Simulation summary

triclinic Ag1 Al4 K2 Na1 S8 (space group P-1) / r²SCAN+rVV10 / formation energy: -1.31 eV per atom
cubic C18 Fe12 Y11 (space group I-43m) / r2SCAN meta-GGA / formation energy: -0.29 eV per atom
rhombohedral In1 O3 Y1 (space group R-3) / HSE06+D3 / formation energy: -2.71 eV per atom
hexagonal B8 Hf3 Sc1 (space group P6/mmm) / r2SCAN meta-GGA / formation energy: -1.06 eV per atom